DFT results

a free-standing (001) film of 6 cation layers cut from tetragonal (P42/nmc) Hf0.5Zr0.5O2, indexed on a 3.6 × 3.6 × 5.2 Å cell, Hf and Zr in alternate planes, in-plane lattice relaxed, with areas as cut, bare by r²SCAN on r²SCAN+rVV10 geometries (remark: not checked against measurements; the film left that phase as it relaxed, and what it became depends on the search) → slab energy in excess of the bulk crystal divided by the total area of both surfaces 0.823 J/m2, ΔE vs. bulk monoclinic (P21/c) 333.1 meV per cation